Calculated properties

Ge1 Nb2 O6 (No. 15), p-type transport; r2SCAN+SOC; Seebeck coefficient at 900 K (doping 1e+18 per cm³): 742 μV/K; Seebeck coefficient at 900 K (doping 1e+19 per cm³): 543 μV/K; Seebeck coefficient at 900 K (doping 1e+20 per cm³): 345 μV/K; Seebeck coefficient at 900 K (doping 1e+21 per cm³): 150 μV/K